## MgAgCl3 [P-31m], Cu substituting for Mg, 1 in 6
hybrid DFT (HSE06) results
remark: doubtful
calculated widest gap near the Fermi level: 2.322 eV

## AgH<sub>3</sub>NBr(0 1 0) surface [P2<sub>1</sub>/m], 11.8 Å thick
vdW-DF2 results
calculated band gap: 2.30 eV

## Ir<sub>4</sub>Mo<sub>11</sub>La [P1], intermediate pair
DFT (PBEsol) results
remark: doubtful: the cells may differ in a second way, such as a distortion that only some of them made, so their differences needn't come from the stated change
density of states within about 0.4 eV of the Fermi level: 1.007 states/eV per atom
interaction energy of the pair (negative for attraction): -1.281 eV

## RuTi<sub>2</sub>(0 1 0) surface [Cmcm], 6.6 Å thick
DFT (PBEsol) results
density of states within about 0.2 eV of the Fermi level: 1.484 states/eV per atom